Computed values

rev-vdW-DF2 gives Br atom transfer from adsorbed NbBr₄ to the Si-terminated NbSi₂(10-12) surface, leaving NbBr₃* a niobium-bromine distance in the activated complex (bond being broken) of 3.33 Å, a transition-state imaginary-mode wavenumber with immobile slab atoms, sign dropped of 71 cm^-1, a net adsorbate charge at the transition state from Bader analysis of -1.05 e and a zero-point energy correction to the forward activation energy of -0.01 eV.